DFT results

ordered WGe0.8Si1.2 in I4mm by PET-OMat-S (machine-learned potential) → formation energy per atom -0.14 eV per atom
ordered Sc0.625Al0.375N in P4mm by HSE06 → formation energy per atom -1.70 eV per atom
Ni5Pt in P4/mmm by HSE06 (remark: doubtful: it includes the strain energy of another functional's geometry) → formation energy per atom -0.10 eV per atom
GaCd3Pd8 in P1 by PET-OMat-S (machine-learned potential) → formation energy per atom -0.38 eV per atom
Ru2TaTi3 in P4/mmm by HSE06 (remark: doubtful: it includes the strain energy of another functional's geometry) → formation energy per atom -0.65 eV per atom
ordered Sn1.5Ge2.5C in Imm2 by HSE06 (remark: doubtful: it includes the strain energy of another functional's geometry) → formation energy per atom 0.61 eV per atom
ScMg12 in I4/mmm by PBEsol → formation energy per atom 0.05 eV per atom
chalcopyrite SnMgSb2 by r²SCAN → formation energy per atom -0.22 eV per atom
Ni2Mo in Cmcm by PBEsol → formation energy per atom -0.11 eV per atom
Mg2RhAu in Fm-3m by r²SCAN → formation energy per atom -0.56 eV per atom
potassium manganese trichloride in P4/mbm by PBEsol (remark: not the ground state) → formation energy per atom -1.44 eV per atom; vs observed: KMnCl3 (phase not stated): formation enthalpy -223.4 kcal/mol (298 K, solution calorimetry)
TaTe3 in P21/m, free-standing 2D crystal, 1 layer by PET-MAD-S 1.6+D3(BJ) (machine-learned potential) → formation energy per atom -0.27 eV per atom
Mn3ReO6 in P21/c by r²SCAN (remark: not the ground state; doubtful) → formation energy per atom -1.83 eV per atom
ZnCd2MgTe2S2 in Cmm2 by LDA (remark: doubtful: it includes the strain energy of another functional's geometry) → formation energy per atom -0.65 eV per atom
Cu4MnSc5 in P4/mmm by PBEsol → formation energy per atom -0.19 eV per atom
Li2RaSnSe4 in I-42m by HSE06 → formation energy per atom -1.29 eV per atom